Simulation summary

Calculations on the gas-phase reaction AlMe2(nPr) → AlHMe2 + propene with CCSD(T)//PBE0-D3(BJ) (remark: not checked against measurements) yield a reaction enthalpy at 298 K of 107.0 kJ/mol.
With CCSD(T)//ωB97X-D3(BJ), we obtain for the gas-phase abstraction Al(C2H5)3 + CH3 → Al(C2H4)(C2H5)2 + CH4 a reaction enthalpy at 298 K of -74.1 kJ/mol.
With ωB97M(2)//PBE0-D3(BJ), we obtain for the gas-phase reaction Ag(NEt2) → AgH + EtN=CHMe (remark: not checked against measurements) a reaction enthalpy at 298 K of 32.7 kJ/mol.
With ωB97M-V//PBE0-D3(BJ), we obtain for the gas-phase reaction WO2F → WOF + O (remark: not checked against measurements) a reaction enthalpy at 298 K of 671.3 kJ/mol.
With ωB97M(2)//PBE0-D3(BJ), we obtain for the gas-phase reaction ZnH(OtBu) → ZnH(OH) + Me2C=CH2 (remark: not checked against measurements) a reaction enthalpy at 298 K of 60.9 kJ/mol.
Calculations on the gas-phase reaction Nb(CH3O)5 → NbO(CH3O)4 + CH3 with PBE0-D3(BJ) (remark: not checked against measurements) yield a reaction enthalpy at 298 K of 342.7 kJ/mol and a reaction entropy at 298 K and 1 bar of 176 J/(mol K).
Calculations on the protonolysis reaction SnCl2(g) + HCOOH(g) → Sn(HCOO)Cl(g) + HCl(g) with CCSD(T)//ωB97X-D3(BJ) yield a reaction enthalpy at 298 K of -6.6 kJ/mol.
With r2SCAN-D4//ωB97X-D3(BJ), we obtain for the gas-phase abstraction Ru(EtCp)(dmpd) + OH → Ru(cyclo[C(CH2CH2)CHCHCHCH])(dmpd) + H2O (dmpd: 2,4-dimethylpentadienyl) (remark: the same calculation in ωB97M-V missed its lab check on transition metals' reaction enthalpies) a reaction enthalpy at 298 K of -24.4 kJ/mol.
With PBE0-D3(BJ)//ωB97X-D3(BJ), we obtain for the gas-phase reaction between ScBr3 and SiH2 yielding the insertion product Sc(SiH2Br)Br2 (remark: the same calculation in ωB97M-V missed its lab check on transition metals' reaction enthalpies; the bond is only partly broken in the product) a reaction enthalpy at 298 K of -187.4 kJ/mol.
With PW6B95-D3(BJ)//ωB97X-D3(BJ), we obtain for gas-phase ligand exchange between SiCl(CH3)3 and Zn(C2H5)2 to form SiCl(CH2CH3)(CH3)2 and Zn(C2H5)(CH3) (remark: not checked against measurements) a reaction enthalpy at 298 K of -10.1 kJ/mol.
Calculations on gas-phase ligand exchange between SnCl4 and AlH3 to form SnHCl3 and AlH2Cl with ωB97M-V//ωB97X-D3(BJ) (remark: not checked against measurements) yield a reaction enthalpy at 298 K of -95.5 kJ/mol, a Gibbs energy of reaction at 100 °C and 1 bar of -105.5 kJ/mol, a Gibbs energy of reaction at 200 °C and 1 bar of -108.4 kJ/mol, a Gibbs energy of reaction at 300 °C and 1 bar of -111.4 kJ/mol and a Gibbs energy of reaction at 400 °C and 1 bar of -114.5 kJ/mol.
With ωB97M-V//ωB97X-D3(BJ), we obtain for the gas-phase addition MoOF4 + SiH4 → MoH(SiH3O)F4 (remark: not checked against measurements) a reaction enthalpy at 298 K of 40.3 kJ/mol, a Gibbs energy of reaction at 100 °C and 1 bar of 90.8 kJ/mol, a Gibbs energy of reaction at 200 °C and 1 bar of 104.8 kJ/mol, a Gibbs energy of reaction at 300 °C and 1 bar of 118.8 kJ/mol and a Gibbs energy of reaction at 400 °C and 1 bar of 132.6 kJ/mol.